Calculated properties

An O vacancy (charge +1; the missing O was bonded to 2 In and 1 Ga; nearest metals Ga at 1.8 Å, In at 2.0 Å, In at 2.9 Å, In at 3.3 Å and Zn at 3.3 Å) in amorphous In-Ga-Zn oxide (In:Ga:Zn = 3:1:1) was studied in LAK on r2SCAN geometries (remark: not checked against measurements; a learned potential made the glass; this form is never the stable one in HSE06), where its standard deviation of the full EPR spectrum due to In, Ga and H hyperfine splittings equals 207.5 mT, its square root of the second central moment of the full EPR spectrum due to In, Ga and H hyperfine interactions without the nucleus contributing most equals 45.7 mT and its normalized participation ratio of the spin density (~170-atom cell) equals 0.055.
Within r2SCAN+rVV10, a 4-atom W cluster on the bare, p(2×2)-reconstructed Si(100) surface with buckled dimers (without surface reaction) (remark: this method missed its lab check; an atom lies within the surface; a much lower form may have been missed; rests on an intact structure that is metastable against reacting with the surface; the flat form isn't level) is found to have an energy of the heaped or upright form less the flat-lying form of 1.09 eV.
Within HISS, Li on the Zn site (LiZn) in wurtzite ZnO (spin state with total moment 1 μB for defect charge 0 and 0 μB for defect charge -1) (remark: this level is far from its measurements) is found to have an offset ΔQ of the potential energy curve minima for charge states 0 and -1 of 3.29 amu^½ Å and a largest atomic displacement between the 0 and -1 charge states of 0.38 Å.
Within transition-state theory on HSE06-D3(BJ)//r2SCAN+rVV10, tetrakis(dimethylamido)zirconium adsorbed on a full inhibitor layer of acetic acid (bound by AcOH + OH* → C2H3O2* + H2O; 3.4 per nm²) on OH-terminated amorphous SiO₂ (4.1 OH nm⁻²) (A = 1.45 nm², P = 10 Pa) (remark: not checked against measurements; one patch of a glass that a learned potential made; the slab has a lower form; with estimated vibrations) is found to have a log10 of the fractional coverage of physisorbed or chemisorbed intact molecules in equilibrium with the gas at 250 °C, not counting reactions of -9.5.